Compound	Space group	Case	Theory	Bader effective charge of an individual In atom at a distance of 0.6 Å from the defect center [e]	Average net Bader charge of 3 phosphorus atoms at a distance of 2.6 Å from the defect centre [e]	Average net Bader charge of 3 indium atoms at a distance of 4.1 Å from the defect centre [e]	Average net Bader charge of 3 indium atoms at a distance of 4.3 Å from the defect centre [e]	Average net Bader charge of 3 phosphorus atoms at a distance of 4.9 Å from the defect centre [e]	Bader effective charge of an individual P atom at a distance of 5.0 Å from the defect center [e]
zinc-blende InP	F-43m	Se on P's site next to interstitial H, charge 0	r2SCAN meta-GGA	0.87	-0.82	0.87	0.85	-0.81	-0.82